{"compound": "monoclinic LiO₆ScSi₂(001) slab", "space_group": "C2/c", "system": "7.5 Å slab", "method": "DFT (PBEsol)", "surface energy per unit area [J/m2]": 1.41}
{"compound": "Ag2CuAl2", "space_group": "R3m", "system": "(11-20) surface, 7.1 Å film", "method": "r2SCAN meta-GGA", "surface energy per unit area [J/m2]": 1.11}
{"compound": "cubic AlCoRh₂(110) slab", "space_group": "Fm-3m", "system": "6.3 Å slab", "method": "rMS-RPBEl", "remark": "doubtful: it includes the strain energy of another functional's geometry", "surface energy per unit area [J/m2]": 1.99}
{"compound": "orthorhombic ordered W₀.₅Mo₀.₅Ge₀.₅Si₁.₅(010) slab", "space_group": "Cmcm", "system": "11.9 Å slab", "method": "r2SCAN meta-GGA", "surface energy per unit area [J/m2]": 2.23}
{"compound": "trigonal MnO₆SrTe(11-20) slab", "space_group": "P312", "system": "10.2 Å slab", "method": "HSE12", "remark": "doubtful: it includes the strain energy of another functional's geometry", "surface energy per unit area [J/m2]": 1.27}
{"compound": "rhombohedral Co₂Rh₃Ru₃(11-20) slab", "space_group": "R-3m", "system": "5.3 Å slab", "method": "DFT (PBEsol)", "surface energy per unit area [J/m2]": 2.95}
{"compound": "tetragonal As₃BGa₂(100) slab", "space_group": "I-4m2", "system": "5.6 Å slab", "method": "r²SCAN+D3(BJ)", "surface energy per unit area [J/m2]": 0.98}
{"compound": "monoclinic Al₂Pd₅(001) slab", "space_group": "C2/c", "system": "10.7 Å slab", "method": "HSE06 hybrid DFT", "remark": "doubtful: it includes the strain energy of another functional's geometry", "surface energy per unit area [J/m2]": 1.61}
{"compound": "theta-Al2O3", "space_group": "C2/m", "system": "(001) surface, 10.9 Å film", "experimental value": "Al2O3 (phase not stated): mean surface energy 0.9 J/m²", "method": "DFT (PBEsol)", "surface energy per unit area [J/m2]": 1.67}
{"compound": "triclinic Ni₂Ti₁₃(010) slab", "space_group": "P-1", "system": "12.8 Å slab", "method": "HSE06 hybrid DFT", "remark": "doubtful: it includes the strain energy of another functional's geometry", "surface energy per unit area [J/m2]": 2.25}
{"compound": "orthorhombic IrScY(001) slab", "space_group": "Pnma", "system": "17.1 Å slab", "method": "DFT (PBEsol)", "surface energy per unit area [J/m2]": 1.22}
{"compound": "rhombohedral ordered PbS₀.₅Te₀.₅(11-20) slab", "space_group": "R3m", "system": "8.5 Å slab", "method": "HISS", "remark": "doubtful: it includes the strain energy of another functional's geometry", "surface energy per unit area [J/m2]": 0.24}
{"compound": "tetragonal Ga₂Ru₂Sc(100) slab", "space_group": "P4/mbm", "system": "14.1 Å slab", "method": "r2SCAN meta-GGA", "surface energy per unit area [J/m2]": 2.14}
{"compound": "cubic CoPSe (cobalt phosphoselenide)", "space_group": "P2₁3", "system": "(001) surface plane, 8.3 Å slab", "method": "r2SCAN meta-GGA", "surface energy per unit area [J/m2]": 1.13}
{"compound": "orthorhombic Ag₅Ba₆Pd(010) slab", "space_group": "Cmmm", "system": "16.7 Å slab", "method": "HSE06 hybrid DFT", "remark": "doubtful: it includes the strain energy of another functional's geometry", "surface energy per unit area [J/m2]": 0.39}
{"compound": "C14 Be₂Re(10-10) slab", "system": "3.8 Å slab", "method": "HISS", "remark": "doubtful: it includes the strain energy of another functional's geometry", "surface energy per unit area [J/m2]": 4.15}